NiAg2Mn2O6 (space group R3), P = 6 GPa
functional: HSE06
net magnetization: 0.18 μB/atom

V2Mo2SeTe7 (space group P3m1), in the W2Mo2SeTe7 lattice
functional: r2SCAN+rVV10
net magnetization: 0.16 μB/atom

TiMnPtIn (space group F-43m)
functional: WC
remark: doubtful
net magnetization: 0.66 μB/atom

Pr2Ti2O5S2 (space group I4/mmm)
functional: HSE06
net magnetization: 0.36 μB/atom

ZrVF6 (space group I4/mmm)
functional: PBEsol+U
net magnetization: 0.00 μB/atom

GdMnSi (space group P4/nmm), (100) plane strained biaxially by -0.5%
functional: PBEsol
net magnetization: 3.07 μB/atom
experiment: unstrained GdMnSi (PbFCl type, P4/nmm): saturation moment per atom = 1.7 μB (77 K, magnetisation)

RbNaMnH6 (space group F-43m)
functional: HSE06
net magnetization: 0.33 μB/atom

NbCo4Pt (space group F-43m), (001) plane strained biaxially by +3%
functional: HSE06
net magnetization: 1.18 μB/atom

Mn2Pd3Ag4Au2 (space group C2/m), spins ferromagnetic
functional: HSE06
net magnetization: 0.86 μB/atom

Ni8In (space group I4/mmm), ferromagnetic order
functional: MS-B86bl
net magnetization: 0.47 μB/atom

Nb2Co (space group P-3m1)
functional: vdW-DF-C09
net magnetization: 0.34 μB/atom

GdCoPb5 (space group P4/mmm)
functional: HSE06
net magnetization: 1.24 μB/atom

Fe3Au8 (space group C2/m)
functional: LDA
net magnetization: 0.85 μB/atom

VSnPtSe6 (space group Cm), collinear AFM, moments changing sign from one (001) plane to the next
functional: rVV10
net magnetization: 0.00 μB/atom

Rb3CrO8 (space group I-42m)
functional: vdW-DF2
net magnetization: 0.08 μB/atom

Rb2MnFeC6N6 (space group Fm-3m), in the Cs2MnFeC6N6 lattice
functional: PBEsol
net magnetization: 0.06 μB/atom